triclinic Ba8 Fe8 O21 (P1, No. 1) by r2SCAN+U -> formation energy from the elements -2.3 eV atom⁻¹
orthorhombic Se2 Te1 Y2 (Pnma, No. 62) by rev-vdW-DF2 -> formation energy from the elements -1.8 eV atom⁻¹
cubic potassium hexaboride (KB<sub>6</sub>) (Pm-3m, No. 221) by r2SCAN meta-GGA -> formation energy from the elements -0.1 eV atom⁻¹
β-LaSc3(BO3)4 (R32) by r2SCAN meta-GGA -> formation energy from the elements -3.3 eV atom⁻¹